Within vdW-DF-cx, Na3BP2 in P2_1/c is found to have an E_f of -0.3 eV atom⁻¹.
FeCoPd4 in Cm was studied in r2SCAN meta-GGA, where its calculated band gap equals 0.0 eV.
Ca2WSeO8 in I-4 was studied in HSE06@PBE, where its calculated band gap equals 5.7 eV.
Within SevenNet-l3i5 (machine-learned potential), a neutral In vacancy (site 2 of 6) in In6P5Sb in P1 (36-atom cell, from the pure elements) is found to have an energy of formation of 1.5 eV.
hexagonal molybdenum phosphide was studied in DFT (PBEsol) (remark: doubtful: it includes the strain energy of another functional's geometry), where its E_f equals -0.8 eV atom⁻¹.
Sn3PbS4 in Pm-3m was studied in r2SCAN meta-GGA, where its G_Hill equals 32.09 GPa, its aggregate Young's modulus Y (VRH) equals 81.50 GPa, its VRH Poisson's ratio equals 0.270, its polycrystalline longitudinal sound velocity equals 4.218 km/s, its polycrystalline shear wave velocity equals 2.368 km/s and its ΘD (elastic) equals 268.0 K.
The (001) face of ordered In0.5Ga0.5Bi in P4_2/nmc (19.7 Å film) was studied in PW91, where its vacuum work function equals 4.2 eV.
Within PBE0@PBE, the (100) face of AlNO4 in I-4 (9.2 Å film) is found to have a calculated direct band gap of 5.664 eV.